Computed values

triclinic CaSbO₄ (space group P1̄), (100) facet, 15.4-Å-thick slab / DFT (PBEsol) / ionisation energy 6.6 eV
orthorhombic GeSiO₄ (space group Pmmm) / HISS / theoretical width of the largest electronic gap close to E_F 6.482 eV / theoretical energy separation between the highest filled and lowest empty states 6.482 eV